Simulation summary

zinc-blende gallium monoarsenide (space group #216), vacant arsenic site, charge 0, spin 1/2, about Cs symmetry, nucleus: As with 4 Ga at 2.44 to 2.51 Å, 5.99 Å from the atom with the most spin, mean of 2 alike by HSE06 hybrid DFT (remark: this charge is never the stable one; the isotropic part lacks core polarization; in a test radical the isotropic part was over 25% off the all-electron value) -> ⁷⁵As isotropic hfcc 114 MHz, b(⁷⁵As) (anisotropic hf term, A∥ = a + 2b) 7.28 MHz